compound & symmetry & system & method & remark & result \\
\hline
Ba2YFe3O8 & P4/mmm & -2.25% biaxial strain in the (100) plane & DFT (PBEsol) & - & net magnetic moment μ 0.74 μB/atom \\
Mg2TaSe3 & P-3m1 & - & r2SCAN meta-GGA & - & cell volume per atom 19.3 A^3/atom \\
cubic EuRh$_{2}$ & Fd$\bar{3}$m & biaxial ε$_{∥}$ = -1.2%, (001) plane & r2SCAN meta-GGA & - & computed E$_{gap}$ 0.00 eV \\
orthorhombic MgCo$_{2}$AsP & Fmm2 & Fmm2-ordered & r2SCAN meta-GGA & - & E$_{form}$ -0.40 eV/atom \\
tetragonal Mn$_{2}$Fe$_{5}$Co & P4mm & - & rev-vdW-DF2 & doubtful: it includes the strain energy of another functional's geometry & E$_{form}$ 0.04 eV/atom \\
La2Y3ScO9 & P3m1 & - & M06-HF & - & computed E$_{gap}$ 11.76 eV \\
orthorhombic RbNa$_{2}$Bi & Pmmn & - & SG4 & - & bulk modulus 11 GPa \\
monoclinic Pb$_{2}$SnZnSe$_{4}$ & Pm & using the Pb$_{2}$SnZnS$_{4}$ cell parameters & HSE06 hybrid DFT & - & average nearest-neighbor distance 2.606 angstrom; average Se-site bond length (first coordination sphere) 2.660 angstrom \\
orthorhombic ordered Sn$_{0.2}$Ge$_{0.4}$Si$_{0.4}$ & Imm2 & - & MS0 & - & computed E$_{gap}$ 0.49 eV \\
α-Y$_{2}$Si$_{2}$O$_{7}$ & P$\bar{1}$ & - & DFT (PBEsol) & without LO-TO splitting & top zone-centre optical mode 1016 1/cm \\
tetragonal Sr$_{2}$NiWO$_{6}$ & I4/m & uniaxial strain ∥ [001]: +2% & r2SCAN meta-GGA & doubtful & hole conductivity effective mass (directional harmonic mean) 0.768 m_e \\
CsRb2AsO4 & I-42m & - & HSEsol & - & cell volume per atom 21.4 A^3/atom \\
ThCr2Si2-type SmCo2P2 & - & - & DFT (PBEsol) & - & lattice parameter a 3.803 angstrom; cell parameter along the c axis 9.624 angstrom; crystallographic density D$_{x}$ 7.878 g cm⁻³; average nearest-neighbor distance 2.368 angstrom; minimum first-shell distance around Sm 2.972 angstrom; maximum first-shell bond length around samarium 3.067 angstrom \\
CrPt4Au3 & I4/mmm & - & MACE-MPA-0 (machine-learned potential) & - & bulk modulus 180 GPa \\
Ti2Pd3NiGe3 & Amm2 & - & SevenNet-l3i5 (machine-learned potential) & without LO-TO splitting & top zone-centre optical mode 255 1/cm \\
SnTi3C2Se2 & P3m1 & - & HSE12s & - & computed E$_{gap}$ 0.00 eV \\